{"compound": "KIrTe2", "space_group": "R-3m", "method": "DFT-HSE06", "computed band gap [eV]": 1.52}
{"compound": "AlGa4NP4", "space_group": "P1", "system": "-2.4% biaxial strain in the (001) plane", "method": "DFT (LDA)", "computed smallest direct gap [eV]": 1.657}
{"compound": "Mn5Ta", "space_group": "P-62m", "method": "DFT-r2SCAN", "density of states within about 0.2 eV of the Fermi level [states/eV per atom]": 0.555, "spin polarisation near the Fermi level [%]": 10.29, "largest spin moment on one atom [μB]": 3.776}
{"compound": "Cd3HgS2Te2", "space_group": "R3m", "method": "WC", "formation energy [eV/atom]": -0.38}